Simulation summary

At the DFT-r2SCAN level, SnC (tin carbide) (P6_3mc) (at a pressure of 12 GPa) shows a volume of 15 Å³ per atom. According to rVV10, ReCu2Cl6 (R-3) (remark: not the ground state) has a lowest zone-center optical phonon frequency (negative if imaginary) of 55.31 1/cm. According to DFT-PBE, InGa5P6 (Cm) has a shortest In–X distance (X in the first shell) of 2.514 Å and a longest center-to-vertex distance in the In coordination polyhedron of 2.547 Å. At the DFT-PBEsol level, Pb2TiSnO6 (P4/mmm) shows a computed electronic band gap of 1.8 eV. According to PET-OMat-S (machine-learned potential), CuAl2 (copper dialuminide) (I4/mmm) (using the RuAl2 cell parameters) has an elastic constant C11 of 78.57 GPa, an elastic constant C12 of 121.4 GPa, an elastic constant C13 of 126.6 GPa, an elastic constant C33 of 107.7 GPa and an elastic constant C44 of 38.01 GPa. At the rVV10 level, HgAlO2 (R-3m) (at a pressure of 2 GPa) shows a density of states within about 0.2 eV of the Fermi energy of 0.360 states/eV per atom and an average electron speed at the Fermi level of 3.682 10⁵ m/s. According to DFT-PBE, TiSO5 (Pnma) (+4.5% shear deformation between [100] and [001]) (remark: doubtful) has a hole eff. mass (directional harmonic avg.) of 1.658 m_0. According to DFT-PBEsol, a 2D form of PbO (lead monoxide) (using the SnO cell parameters) (remark: doubtful: it relaxed to a cell whose proportions differ from the given one's by over 8%) has an electron affinity χ of 2.6 eV.